First-principles data

| Crystal | System | Functional | Remark | Result |
|---|---|---|---|---|
| HfS2 (P-3m1) with P on 2.08% of the S sites (6.2×10²⁰ cm⁻³) | periodically doped bulk layered solid, neutral dopants, cell held at the pristine r2SCAN+rVV10 size and shape, no spin-orbit interaction | HSE06 on r²SCAN+rVV10 geometries | not checked against measurements | change in CBM energy due to doping, with the host atom cores as reference 0.020 eV; fraction of spectral weight preserved at the conduction band edge 99 %; P contribution to the conduction band minimum 0.4 %; E$_c$(minority spin) − E$_c$(majority spin) 0.016 eV |
| F-43m AlAs containing 3.4×10²⁰ cm⁻³ of Si_As defects (1.56% of As sites) | neutral dopants in a periodic supercell, undoped r2SCAN lattice parameters, without SOC | LAK on r²SCAN geometries | not checked against measurements; its carriers are neither clearly free nor bound | change in CBM energy due to doping, with the host atom cores as reference 0.020 eV; fraction of spectral weight preserved at the conduction band edge 100 %; Si contribution to the conduction band minimum 0.4 % |
| diamond (Fd-3m structure) in which gallium substitutes for 1.56% of the carbon atoms (2.8×10²¹ impurities per cubic centimeter) | neutral dopants in a periodic supercell, undoped r2SCAN lattice parameters, without SOC | TASK on r²SCAN geometries | not checked against measurements; its carriers are neither clearly free nor bound | change in CBM energy due to doping, with the host atom cores as reference 0.093 eV; fraction of spectral weight preserved at the conduction band edge 92 %; Ga contribution to the conduction band minimum 2.5 % |
| F-43m ZnSe containing 6.9×10²⁰ cm⁻³ of Cu_Zn defects (3.12% of Zn sites) | neutral dopants in a periodic supercell, undoped r2SCAN lattice parameters, without SOC | r2SCAN | not checked against measurements; its carriers are neither clearly free nor bound | change in CBM energy due to doping, with the host atom cores as reference 0.042 eV; fraction of spectral weight preserved at the conduction band edge 100 %; Cu contribution to the conduction band minimum 0.9 %; E$_c$(minority spin) − E$_c$(majority spin) 0.004 eV |